We ran vdW-DF-cx on Mg$_{2}$Au$_{3}$Sb (P-3m1, no. 164) and found that its N(E) within ~0.2 eV of E$_{F}$ is 0.302 states/eV per atom.
When CdSiN2 (I-42d) is calculated with HSE06, the calculated direct gap E$_{g}$,dir is 3.590 eV.
When Cs2NaTlF6 (Fm-3m) is calculated with PBEsol, the cell volume per atom is 18.2 Å^3/atom.
We ran PBEsol on AlLa$_{2}$ (P4/mmm, no. 123) (constrained to the MgLa$_{2}$ lattice) and found that its N(E) within ~0.2 eV of E$_{F}$ is 1.096 states/eV per atom, its direction-averaged Drude plasma frequency is 3.004 eV, its intraband plasma frequency ω$_{p}$ (E ∥ ab) is 3.177 eV, its ω$_{p}$ ∥ c is 2.624 eV, its directionally averaged resistivity–mean free path product is 20.23 10⁻¹⁶ Ω m² and its resistivity–mean free path product in the basal plane is 18.28 10⁻¹⁶ Ω m².
When Cs$_{2}$Mg$_{2}$Si$_{2}$O$_{7}$ (P-31m, no. 162) is calculated with PET-OMAD-S (machine-learned potential), the cell volume per atom is 12.7 Å^3/atom.
We ran HSE06 on MgPt$_{2}$Al (I4/mmm, no. 139) and found that its C$_{13}$ is 133.0 GPa, its C$_{33}$ is 236.6 GPa, its C$_{44}$ is 90.27 GPa, its isotropic Poisson ratio (VRH) is 0.308, its longitudinal wave velocity of the polycrystalline aggregate is 4.685 km/s and its S-wave velocity of the polycrystalline material is 2.467 km/s.
When GeSc$_{2}$Se$_{4}$ (R3m, no. 160) is calculated with vdW-DF3-opt2, the cell volume per atom is 24.0 Å^3/atom.
We ran r2SCAN+rVV10 on PtO$_{2}$F$_{2}$ (P-1, no. 2) and found that its mass per unit volume is 7.052 g/cm³, its average nearest-neighbour interatomic distance is 1.726 angstrom, its a is 4.680 angstrom, its b-axis length is 5.503 angstrom, its cell parameter along the c axis is 5.632 angstrom and its mean bond length between the Pt site and its 6 nearest neighbours is 2.032 angstrom.
We ran r²SCAN on CoNiCd2 (P4/mmm) and found that its cell volume per atom is 15.2 Å^3/atom.
When Ag2ZrCl6 (R-3) (+1% biaxial strain in the (0001) plane) is calculated with rVV10, the calculated direct gap E$_{g}$,dir is 2.692 eV.
We ran revM11 on BaSr$_{2}$In$_{3}$Sn$_{3}$H$_{3}$ (R3, no. 146) and found that its calculated direct gap E$_{g}$,dir is 4.773 eV.
When Ti$_{2}$Ge$_{5}$C$_{7}$ (R3m, no. 160) is calculated with HSE06, the mass per unit volume is 5.266 g/cm³, the average nearest-neighbour interatomic distance is 1.986 angstrom, the a is 3.255 angstrom, the cell parameter along the c axis is 55.98 angstrom and the mean bond length between the Ge site and its 4 nearest neighbours is 1.986 angstrom.